DFT results

1. cubic TaN(100) with a hexagonal Ti2GaC(0001) overlayer: r²SCAN+rVV10 work of separation 3.98 J/m^2, shortest interfacial contact distance 2.07 Å, ΔΦ (film relative to the substrate) 1.73 eV
2. monoclinic Cu2GeS3(010) with a rhombohedral ZnTiO3(10-14) overlayer: r²SCAN+rVV10 work of separation 0.98 J/m^2, shortest interfacial contact distance 1.83 Å, interface dipole potential step ΔV -0.69 eV
3. orthorhombic Au2O3(100) with a trigonal AgScSe2(10-10) overlayer: r²SCAN+rVV10 work of separation 2.60 J/m^2, shortest interfacial contact distance 1.82 Å, interface dipole potential step ΔV -0.52 eV
4. hexagonal Pt2Si3(0001) contact to rhombohedral RbDyS2(0001): r²SCAN+rVV10 with HSE06 band edges (remark: this method failed a lab check: a barrier's change between two metals on one substrate; 4f levels left out) electron injection barrier 2.86 eV, hole injection barrier 0.28 eV